Q: What does r²SCAN with a full core hole give for an O atom (of a hydroxyl; neighbours Zn at 1.99 Å (which has 5 O), In at 2.25 Å (6 O), In at 2.33 Å (5 O); H at 0.988 Å; 0.99 Å from the defect) at interstitial H (charge +1; as a hydroxyl; nearest metals Zn at 2.5 Å, In at 2.8 Å, In at 2.9 Å, In at 2.9 Å and In at 3.0 Å) in non-crystalline In–Ga–Zn oxide with [In]:[Ga]:[Zn] = 10:1:1 (spectral broadening 1 eV, measured ZnO peak used as the energy calibration standard) (remark: such values missed their lab check; a learned potential made the glass)?
A: The O K-edge onset energy (σ = 0.25 Mb) is 533.34 eV, the O K-edge XAS intensity-weighted average energy (IWAE, 528–548 eV) is 539.38 eV and the energy of the sole O K-edge XANES peak is 538.6 eV.